DFT results

Calculations on zincblende MgS with r²SCAN+D3(BJ) yield a calculated band-gap energy of 4.15 eV.
Calculations on tetragonal CuAl3As2Se2 (space group P-4m2) (on the lattice of CuAl3As2Te2) with HSE06 yield a calculated band-gap energy of 1.49 eV.